Simulation summary

We ran LAK on r2SCAN geometries on α-Ga<sub>2</sub>O<sub>3</sub> (R-3c) doped with W on 1.56% of the Ga sites (6.5×10²⁰ cm⁻³) (neutral dopants in a periodic supercell, undoped r2SCAN lattice parameters, without SOC) (remark: not checked against measurements) and found that its computed mean energy of the majority-spin W d level in the gap above the valence band edge is 3.58 eV, its computed minimum energy of the spin-majority W d level in the band gap, measured from the valence band maximum is 3.54 eV, its computed top of the majority-spin W d impurity band in the band gap, measured from the valence band maximum is 3.66 eV, its electron filling of the spin-majority W d-derived gap level is 100 % and its PDOS weight on W of the majority-spin W-d in-gap state is 79 %.